Calculated properties

K₂SrCu(NO₂)₆ (potassium strontium hexanitrocuprate(II)) in Fmmm, no. 69 / HSE06 hybrid DFT / sizes of the largest moments within atomic spheres (Cu): 0.67 μB